Calculated properties

AlN in the flat-layer P6_3/mmc-type hexagonal structure (planarity imposed), with Mg on 8.33% and Hf on 8.33% of cation sites, on a wurtzite-phase (0001) template at +3% epitaxial strain, single quasirandom Al40Mg4Hf4N48 supercell by HSE06 on r²SCAN+rVV10 geometries (remark: not checked against measurements) -> VBM relative to the wurtzite film's VBM (anion-aligned) 0.79 eV, anion-aligned CBM shift from the wurtzite film 0.16 eV
layered hexagonal AlN (held flat) where O fills 6.25% of the anion sites and compensating vacancies fill 2.08% of the cation sites, clamped to the wurtzite phase's (0001) plane at 0% biaxial strain, Al47N45O3 cell by HSE06 on r²SCAN+rVV10 geometries (remark: not checked against measurements) -> VBM relative to the wurtzite film's VBM (anion-aligned) 0.49 eV, anion-aligned CBM shift from the wurtzite film 0.87 eV
ZnO:Ca (8.33 cat%), layered hexagonal structure with the layers fixed flat, on a wurtzite-phase (0001) template at 0% epitaxial strain, single quasirandom Zn44Ca4O48 supercell by HSE06 on r²SCAN+rVV10 geometries (remark: not checked against measurements) -> VBM relative to the wurtzite film's VBM (anion-aligned) 0.14 eV, anion-aligned CBM shift from the wurtzite film 0.45 eV